{"formula": "half-Heusler BiNiY", "xc": "MS2", "cell volume per atom [Å^3/atom]": 21.9}
{"formula": "Bi3InMnSc", "sg": "P3m1", "xc": "r²SCAN+rVV10", "ρ [g/cc]": 8.61, "formation energy with respect to competing phases [meV atom⁻¹]": 28, "density of states at the Fermi energy [per eV per atom]": 0.38}
{"formula": "ScYTe3", "sg": "P63/mmc", "xc": "r²SCAN+rVV10", "ρ [g/cc]": 4.93, "formation energy with respect to competing phases [meV atom⁻¹]": 177, "E_coh [eV/atom]": 4.60}
{"formula": "Sn3Au2Mn", "sg": "P3m1", "xc": "DFT (r2SCAN)", "largest atomic magnetic moment [μB]": 4.21, "Js [T]": 0.00, "unsigned degree of spin polarisation at EF [%]": 0.00, "energy gain of the FM state over the most stable alternative spin configuration [meV per magnetic atom]": -8}
{"formula": "CmCoAl", "sg": "Imma", "xc": "DFT (r2SCAN)", "largest atomic magnetic moment [μB]": 6.85, "Js [T]": 0.00, "unsigned degree of spin polarisation at EF [%]": 0.00, "energy gain of the FM state over the most stable alternative spin configuration [meV per magnetic atom]": -37}
{"formula": "Co7(CO3)(P2O7)3", "sg": "P-1", "xc": "r²SCAN+U", "ρ [g/cc]": 3.94, "formation energy with respect to competing phases [meV atom⁻¹]": 26}
{"formula": "TcFeCo2", "sg": "Cmcm", "xc": "DFT (PBEsol)", "magnetic moment per atom [μB/atom]": 0.00}
{"formula": "K4Na2Hg3PbSn2", "sg": "Cmcm", "xc": "HSE06 with spin-orbit coupling", "ΔEg (smallest vertical gap minus band gap, HSE06 with SOC) [eV]": 0.15, "Eg(HSE06) − Eg(HSE06+SOC) [eV]": -0.46, "band gap calculated using HSE06 without spin–orbit coupling [eV]": 0.00}